crystal & space group & theory & net moment [μB/atom] \\
\hline
manganese(II) fluoride & P$\bar{3}$m1, No. 164 & r2SCAN+U & 0.83 \\
FrRbHfF$_{6}$ & Cm, No. 8 & PBEsol & 0.00 \\
RaAl2Se4 & I422 & HSEsol & 0.00 \\
Li$_{2}$Pt & P6$_{3}$/mmc, No. 194 & r2SCAN & 0.00 \\
Sc$_{6}$Co$_{2}$Sn & Immm, No. 71 & PBE & 0.00 \\
Ni$_{2}$PdO$_{4}$ & Fd$\bar{3}$m, No. 227 & r2SCAN & 0.00 \\
PSCl3 & Pnma & r2SCAN+D4 & 0.00 \\
C$_{5}$H$_{5}$NBrCl & P2$_{1}$/m, No. 11 & r2SCAN+rVV10 & 0.00 \\
LiNbN$_{2}$ & P2/c, No. 13 & r2SCAN+rVV10 & 0.00 \\
Cs$_{4}$PdPb$_{4}$ & I$\bar{4}$, No. 82 & r2SCAN & 0.00 \\
Ac$_{3}$BiSe$_{3}$ & C2, No. 5 & r2SCAN+rVV10 & 0.00 \\
Cs3NiBr5 & I4/mcm & PBE & 0.22 \\